Simulation summary

Task: estimate the r2SCAN result for rhombohedral Al4AuPd2Ni in R-3m, No. 166.
Answer: N(EF) 0.27 per eV per atom

Q: What does r2SCAN give for tetragonal In3AgMg4 in P4/mmm, No. 123?
A: The N(EF) is 0.37 per eV per atom.

Task: estimate the r2SCAN result for trigonal Al6Ga8Ag in P-3, No. 147.
Answer: N(EF) 0.30 per eV per atom

Q: What does r2SCAN give for trigonal HoLi3Sb2 in P-3m1, No. 164?
A: The N(EF) is 0.011 per eV per atom.

Task: estimate the r2SCAN result for tetragonal Ru2ScSi2 in I4/mmm, No. 139.
Answer: N(EF) 0.48 per eV per atom

Task: estimate the r²SCAN+rVV10 result for monoclinic La3Ge3Cl2 in C2/m, No. 12.
Answer: N(EF) 0.27 per eV per atom

Q: What does r2SCAN give for monoclinic PdCoY4 in C2/c, No. 15?
A: The N(EF) is 0.67 per eV per atom.

Q: What does r2SCAN give for Nb6RuAu in Pm-3?
A: The N(EF) is 0.62 per eV per atom.

Task: estimate the r2SCAN result for TiFe4Ni15 in P4/mmm.
Answer: N(EF) 0.59 per eV per atom

Q: What does r2SCAN give for NiPt6Ga2 in C2/m?
A: The N(EF) is 0.59 per eV per atom.

Task: estimate the r2SCAN result for tetragonal NiCoScSi2 in I-4m2, No. 119.
Answer: N(EF) 0.42 per eV per atom

Task: estimate the r²SCAN+rVV10 result for rhombohedral Ce6SbS12 in R-3, No. 148.
Answer: N(EF) 1.09 per eV per atom

Task: estimate the r2SCAN result for tetragonal SnGa6 in P4/nbm, No. 125.
Answer: N(EF) 0.34 per eV per atom

Task: estimate the r2SCAN result for Ca3Al2Ge4 in C2/m.
Answer: N(EF) 0.36 per eV per atom

Q: What does r2SCAN give for orthorhombic In4PtSc in Cmcm, No. 63?
A: The N(EF) is 0.26 per eV per atom.

Task: estimate the r²SCAN+rVV10 result for orthorhombic MnEuFrSe3 in Cmcm, No. 63.
Answer: N(EF) 0.60 per eV per atom

Q: What does r2SCAN give for trigonal Ta3TiC2As2 in P3m1, No. 156?
A: The N(EF) is 0.25 per eV per atom.

Task: estimate the r2SCAN result for ZrCuZnSn in Pmmm.
Answer: N(EF) 0.33 per eV per atom

Task: estimate the r2SCAN result for trigonal SnTiZrC in P-3m1, No. 164.
Answer: N(EF) 0.41 per eV per atom

Q: What does r²SCAN+rVV10 give for monoclinic ScY4Se7 in Cm, No. 8?
A: The N(EF) is 0.14 per eV per atom.

Task: estimate the r2SCAN result for tetragonal Pd7GeP2 in I4/mmm, No. 139.
Answer: N(EF) 0.54 per eV per atom

Q: What does r2SCAN give for orthorhombic Pt6RuNi5 in Immm, No. 71?
A: The N(EF) is 0.94 per eV per atom.

Q: What does r2SCAN give for tetragonal ZrHfSc in I4mm, No. 107?
A: The N(EF) is 1.48 per eV per atom.

Task: estimate the r2SCAN result for monoclinic Sn6Au5Ag in C2/m, No. 12.
Answer: N(EF) 0.38 per eV per atom

Q: What does r²SCAN+rVV10 give for orthorhombic PtCs2As in Amm2, No. 38?
A: The N(EF) is 0.31 per eV per atom.

Q: What does r2SCAN give for tetragonal Pt9Zr2Hf in P4/mmm, No. 123?
A: The N(EF) is 0.076 per eV per atom.

Task: estimate the r2SCAN result for orthorhombic InRuLa2 in Amm2, No. 38.
Answer: N(EF) 0.68 per eV per atom

Task: estimate the r2SCAN result for monoclinic AuZrY in P21/m, No. 11.
Answer: N(EF) 0.83 per eV per atom

Q: What does r2SCAN give for orthorhombic MnMoAs2 in Pmn21, No. 31?
A: The N(EF) is 0.25 per eV per atom.

Task: estimate the r2SCAN result for Nb4Co2N in Fd-3m.
Answer: N(EF) 0.57 per eV per atom

Task: estimate the r2SCAN result for Zr2Sb in Pnma.
Answer: N(EF) 0.73 per eV per atom

Q: What does r²SCAN+U give for BaMn4O8 in I4/m?
A: The N(EF) is 0.17 per eV per atom.